compound  symmetry  theory  remark  ΔHf [eV per atom]
Tl2CuNiCl6  P-3m1  TM  doubtful: it includes the strain energy of another functional's geometry  -0.9
orthorhombic UCo₂Ni₂In  Imm2, no. 44  MACE-MPA-0 (machine-learned potential)  -  -0.1
monoclinic Na₆CdSn₂  C2/m, no. 12  MACE-MPA-0 (machine-learned potential)  -  -0.2
monoclinic LuGa₃C₃  Cc, no. 9  DFT (r2SCAN)  -  0.2